First-principles data

Task: estimate the r2SCAN+rVV10 result for rhombohedral GeSb2Te4(0001) deposited on trigonal Ag2BaS2(0001).
Answer: ideal work of separation (W_sep) 0.538 J/m2, d_min (film–substrate) 2.84 Å and interface dipole potential -0.385 eV

Q: What does r2SCAN+rVV10 give for tetragonal Ba4Sb2O(001) deposited on rhombohedral Al2O3(11-23)?
A: The ideal work of separation (W_sep) is 1.47 J/m2, the d_min (film–substrate) is 2.54 Å and the interface dipole potential is 0.193 eV.